Computed values

AlNaSe2(110) (space group I-42d), 7.0 Å thick by HSE → average distance from each atom to its closest neighbor 2.457 Å, distance between the top and bottom atomic planes of the slab 5.550 Å, shortest interatomic distance 2.238 Å
Au3Pt(11-20) (space group P-6m2), 8.4 Å thick by r²SCAN → average distance from each atom to its closest neighbor 2.708 Å, distance between the top and bottom atomic planes of the slab 7.011 Å, shortest interatomic distance 2.582 Å
KNaZnO2 (space group C2/c), (110) surface, 9.7 Å film by HSE → average distance from each atom to its closest neighbor 2.154 Å, distance between the top and bottom atomic planes of the slab 8.454 Å, shortest interatomic distance 1.930 Å
Cs2LuAgF6 (space group Fm-3m), (110) surface, 9.7 Å film by r²SCAN → average distance from each atom to its closest neighbor 2.336 Å, distance between the top and bottom atomic planes of the slab 9.128 Å, shortest interatomic distance 2.071 Å
Sc3SeS2 (space group Immm), (100) surface, 7.4 Å film by r²SCAN → average distance from each atom to its closest neighbor 2.541 Å, distance between the top and bottom atomic planes of the slab 5.946 Å, shortest interatomic distance 2.458 Å
CuK2O2, (110)-oriented slab, ≈11-Å-thick layer with the outermost Cu substituted by Ni, indices in the ordered crystal's lattice basis by GGA-PBEsol → average distance from each atom to its closest neighbor 2.106 Å, thickness d from the bottommost to the topmost atom 8.206 Å, nearest-neighbour distance from a substitution site to the rest of the slab 1.684 Å
Ga2Mo2Hf(100) (space group P4/mbm), 10.3 Å thick by r²SCAN → average distance from each atom to its closest neighbor 2.569 Å, distance between the top and bottom atomic planes of the slab 8.878 Å, shortest interatomic distance 2.481 Å
zinc tantalate(001) (space group P4_2/mnm), 13.7 Å thick by HSE → average distance from each atom to its closest neighbor 1.913 Å, distance between the top and bottom atomic planes of the slab 13.31 Å, shortest interatomic distance 1.853 Å
Zn4CoHf5(110) (space group P4/mmm), 6.8 Å thick by r²SCAN → average distance from each atom to its closest neighbor 2.753 Å, distance between the top and bottom atomic planes of the slab 4.817 Å, shortest interatomic distance 2.503 Å
NbPtGe (space group Pnma), (001) surface, 11.2 Å film by r²SCAN → average distance from each atom to its closest neighbor 2.548 Å, distance between the top and bottom atomic planes of the slab 10.05 Å, shortest interatomic distance 2.447 Å
RhSr6Sb2(10-10) (space group P-62m), 22.5 Å thick by r²SCAN → average distance from each atom to its closest neighbor 3.272 Å, distance between the top and bottom atomic planes of the slab 21.59 Å, shortest interatomic distance 3.097 Å
Ag3CaSr2(10-10) (space group P-3m1), 13.9 Å thick by r²SCAN → average distance from each atom to its closest neighbor 3.174 Å, distance between the top and bottom atomic planes of the slab 12.78 Å, shortest interatomic distance 3.026 Å
Hf5Fe4Ga (space group P4/mmm), (110) surface, 8.8 Å film by GGA-PBEsol → average distance from each atom to its closest neighbor 2.601 Å, distance between the top and bottom atomic planes of the slab 7.131 Å, shortest interatomic distance 2.457 Å
Pd5Au2Zn2 (space group C2/m), (010) surface, 6.0 Å film by r²SCAN → average distance from each atom to its closest neighbor 2.620 Å, distance between the top and bottom atomic planes of the slab 4.026 Å, shortest interatomic distance 2.569 Å
CuAuSrGe2(100) (space group I-4m2), 4.3 Å thick by r²SCAN → average distance from each atom to its closest neighbor 2.603 Å, distance between the top and bottom atomic planes of the slab 2.575 Å, shortest interatomic distance 2.488 Å
MgSrSe2(11-20) (space group R-3m), 10.3 Å thick by HSE → average distance from each atom to its closest neighbor 2.745 Å, distance between the top and bottom atomic planes of the slab 8.564 Å, shortest interatomic distance 2.570 Å
Au3Zn (space group P-6m2), (11-20) surface, 4.4 Å film by r²SCAN → average distance from each atom to its closest neighbor 2.626 Å, distance between the top and bottom atomic planes of the slab 2.835 Å, shortest interatomic distance 2.561 Å
indium orthoniobate(010) (space group P2/c), 11.6 Å thick by HSE → average distance from each atom to its closest neighbor 1.929 Å, distance between the top and bottom atomic planes of the slab 10.20 Å, shortest interatomic distance 1.852 Å
PdPtMg3, (001)-oriented slab, film thickness ca. 9 Å, Miller indices {110} in the underlying tetragonal lattice, Zn substitution at the outermost Mg positions by GGA-PBEsol → average distance from each atom to its closest neighbor 2.580 Å, thickness d from the bottommost to the topmost atom 6.705 Å, nearest-neighbour distance from a substitution site to the rest of the slab 2.542 Å
PtPdGe(10-10) (space group P6_3mc), 3.5 Å thick by r²SCAN → average distance from each atom to its closest neighbor 2.434 Å, distance between the top and bottom atomic planes of the slab 3.089 Å, shortest interatomic distance 2.393 Å
Pd5Ni (space group P4/mmm), (101) surface, 5.3 Å film by r²SCAN → average distance from each atom to its closest neighbor 2.581 Å, distance between the top and bottom atomic planes of the slab 4.566 Å, shortest interatomic distance 2.373 Å
Pt3In (space group I4/mmm), (100) surface, 4.1 Å film by r²SCAN → average distance from each atom to its closest neighbor 2.738 Å, distance between the top and bottom atomic planes of the slab 2.418 Å, shortest interatomic distance 2.717 Å
GaCsP(100) (space group Immm), 3.8 Å thick by r²SCAN → average distance from each atom to its closest neighbor 2.574 Å, distance between the top and bottom atomic planes of the slab 3.461 Å, shortest interatomic distance 2.083 Å
strontium titanium trioxide(100) (space group P2_1/m), 10.8 Å thick by r²SCAN → average distance from each atom to its closest neighbor 1.945 Å, distance between the top and bottom atomic planes of the slab 9.404 Å, shortest interatomic distance 1.722 Å